{"formula": "monoclinic Ir4Co4RhHf3", "sg": "P2/m, #10", "xc": "r²SCAN", "calculated electronic band gap [eV]": 0.0}
{"formula": "orthorhombic GaPt2Sc", "sg": "Cmcm, #63", "xc": "MACE-MPA-0 (machine-learned potential)", "remark": "without LO-TO splitting", "highest Γ-point phonon frequency [1/cm]": 246}